First-principles data

Within r2SCAN+U, K6Fe6SnSi17O48 (space group P1) is found to have a bulk modulus of 54 GPa.